a shorted capacitor of polar (Pca21) Hf0.5Zr0.5O2 (001) between O-ended RuO2(100) electrodes, 8 cation planes thick, ordered alloy, rutile RuO2 strained to fit the film, abrupt single-domain model, polarization counted from cubic fluorite, with 1/2 O removed and 1/2 N added for each outermost cation at its top interface, polarized away from the top interface / PBEsol on r2SCAN+rVV10 geometries (remark: not checked against measurements; an electrode reconstructed; an energy is sensitive to spin; the reference film became distorted at an interface; includes any change in the interface's reconstruction) / energy change from the stoichiometric interface (relative to O2 and N2 at 0 K, uncorrected) 2.48 eV per O replaced